Calculated properties

compound  case  theory  remark  result
attack of HF2⁻, accompanied by NH4⁺, that cleaves the Si–Ge bond of SiH(OH)2-GeH3 (a molecular model of SiGe) in water  associative mechanism, 3 additional explicit waters, preformed etchant complex at 1 mol/L  PBE0-D3(BJ)/SMD//B3LYP-D4  this method missed its lab check; in ωB97M-V/SMD it lies below a neighboring minimum, so is no barrier from that side  Gibbs free energy change at 25 °C from the isolated reactants to the third transition state (transfer of hydrogen) 16.9 kJ mol⁻¹
wet-etch step in which HF in water breaks the Si-C bond of the SiC or SiCO model cluster Si(OH)3-CH2SiH3  6 additional explicit water molecules, 1 M etchant, dissociative pathway  ωB97M-V/C-PCM//B3LYP-D4  this method missed its lab check; no saddle was found, so a constrained structure stands in for it  TS3 free energy relative to infinitely separated reactants (Si–F bond-forming step with 2 H transfers, T = 25 °C) 152.6 kJ mol⁻¹